Simulation summary

Within HSE06 hybrid DFT, N on O's site in amorphous Ga-Zn oxide (Ga:Zn = 1:5) (at an O site originally bonded to Zn at 1.93 Å, Zn at 1.95 Å, Zn at 1.95 Å, Zn at 2.02 Å, Fermi level at the conduction band minimum, against ½N2 and ½O2) (remark: a learned potential made the glass; not checked against measurements, and a related check on crystals missed; one site in one model) is found to have an E_f (q = +1) of 6.24 eV and an E_f (q = -1) of 3.58 eV.
CCHCHCHCHC adsorbed on Ru(10-11) was studied in r²SCAN+rVV10//rev-vdW-DF2 (remark: the same calculation in rev-vdW-DF2 missed its lab check), where its formation energy (reference species: CH₄(g), H₂(g)) equals 4.64 eV.
cyclo[C(CH3)CH2CH2CH2CHCH] adsorbed on Mo(110) was studied in r²SCAN+rVV10//rev-vdW-DF2 (remark: the same calculation in rev-vdW-DF2 missed its lab check), where its formation energy (reference species: CH₄(g), H₂(g)) equals 4.86 eV.
Within optB88-vdW//rev-vdW-DF2, CH3CH2CH2C adsorbed on Pt(111) (remark: the same calculation in rev-vdW-DF2 missed its lab check) is found to have a formation energy (reference species: CH₄(g), H₂(g)) of 1.90 eV.